Computed values

Q: What does B2GP-PLYP-D3(BJ)//ωB97X-D3(BJ) give for the gas-phase dissociative ionization e⁻ + CH2OMe → CH3OCH + H⁺ + 2 e⁻ (parent molecule: methoxymethyl radical) (remark: not checked against measurements)?
A: The thermochemical threshold energy at 0 K is 17.04 eV.

Q: What does r2SCAN-D4//ωB97X-D3(BJ) give for dissociative electron capture by HfCl2(NH2) in the gas phase giving HfCl2 + NH2⁻ (remark: not checked against measurements)?
A: The thermochemical threshold energy at 0 K is 4.11 eV.

Q: What does CCSD(T)//ωB97X-D3(BJ) give for the gas-phase DEA reaction WHF3 + e⁻ → WHF2 + F⁻ (remark: not checked against measurements; a ground state's spin is unsure)?
A: The thermochemical threshold energy at 0 K is 2.18 eV.

Task: estimate the B2GP-PLYP-D3(BJ)//ωB97X-D3(BJ) result for the gas-phase dissociative electron attachment e⁻ + PH(NHMe)2 → P(NHMe)2 + H⁻ (remark: not checked against measurements).
Answer: thermochemical threshold energy at 0 K 2.69 eV

Q: What does r2SCAN-D4//ωB97X-D3(BJ) give for the gas-phase dissociative ionization e⁻ + Zn(OtBu) → Zn⁺ + OtBu + 2 e⁻ (remark: not checked against measurements)?
A: The thermochemical threshold energy at 0 K is 10.80 eV.

Task: estimate the B2GP-PLYP-D3(BJ)//ωB97X-D3(BJ) result for the gas-phase dissociative ionization e⁻ + InMe2(OPh) → InMe(OPh)⁺ + CH3 + 2 e⁻ (remark: not checked against measurements).
Answer: thermochemical threshold energy at 0 K 9.26 eV

Q: What does r2SCAN-D4//ωB97X-D3(BJ) give for the process InI(g) + e⁻ → In(g) + I⁺(g) + 2e⁻ (remark: not checked against measurements)?
A: The thermochemical threshold energy at 0 K is 13.65 eV.

Task: estimate the ωB97M-V//ωB97X-D3(BJ) result for the gas-phase DEA reaction PtBr2 + e⁻ → PtBr + Br⁻ (remark: not checked against measurements).
Answer: thermochemical threshold energy at 0 K -0.48 eV

Q: What does B2GP-PLYP-D3(BJ)//ωB97X-D3(BJ) give for the gas-phase dissociative ionization e⁻ + CuH(acac) → Cu(acac) + H⁺ + 2 e⁻ (acac: acetylacetonato) (remark: not checked against measurements)?
A: The thermochemical threshold energy at 0 K is 14.76 eV.

Task: estimate the B2GP-PLYP-D3(BJ)//ωB97X-D3(BJ) result for the gas-phase dissociative ionization e⁻ + SiMe(vinyl) → Si(vinyl)⁺ + CH3 + 2 e⁻ (remark: not checked against measurements).
Answer: thermochemical threshold energy at 0 K 9.84 eV

Q: What does PBE0-D3(BJ)//ωB97X-D3(BJ) give for the gas-phase DEA reaction H2CS + e⁻ → CH2 + S⁻ (remark: not checked against measurements)?
A: The thermochemical threshold energy at 0 K is 3.40 eV.

Q: What does B2GP-PLYP-D3(BJ)//ωB97X-D3(BJ) give for ion-pair production in the gas phase (e + IrF(CO)3 → CO⁺ + IrF(CO)2⁻ + e) (remark: not checked against measurements)?
A: The thermochemical threshold energy at 0 K is 13.50 eV.

Q: What does ωB97M-V//ωB97X-D3(BJ) give for the gas-phase dissociative ionization e⁻ + Mo(PhEt)(CO) → Mo(CO) + PhEt⁺ + 2 e⁻ (PhEt: ethylbenzene) (remark: not checked against measurements; the double hybrid and the other functionals disagree)?
A: The thermochemical threshold energy at 0 K is 11.37 eV.

Q: What does PBE0-D3(BJ)//ωB97X-D3(BJ) give for the fragmentation of an isolated Hf(NCO)3 molecule into Hf(NCO)2⁻ and NCO upon electron attachment (remark: not checked against measurements)?
A: The thermochemical threshold energy at 0 K is 4.14 eV.

Q: What does PBE0-D3(BJ)//ωB97X-D3(BJ) give for the gas-phase dissociative ionization e⁻ + AlH2(OiPr) → AlH(OiPr)⁺ + H + 2 e⁻ (remark: not checked against measurements)?
A: The thermochemical threshold energy at 0 K is 10.16 eV.

Task: estimate the ωB97M-V//ωB97X-D3(BJ) result for the gas-phase dissociative ionization e⁻ + SiF(OMe)3 → SiF(OMe)2⁺ + OCH3 + 2 e⁻ (remark: not checked against measurements).
Answer: thermochemical threshold energy at 0 K 12.12 eV